Simulation summary

Q: What does transition-state theory on RPBE with PBEsol's prefactor give for a single ruthenium adatom at the Al-substituted A step (square microfacet) of Ru(0001), Al in every third edge site (remark: the same calculation in r2SCAN+rVV10 missed its lab check on barriers; the added element's arrangement is assumed)?
A: The step-down hop rate per path at 25 °C is 0.00086 s⁻¹, the step-down hop rate per path at 100 °C is 1.1 s⁻¹, the step-down hop rate per path at 250 °C is 3900 s⁻¹ and the step-down hop rate per path at 400 °C is 350000 s⁻¹.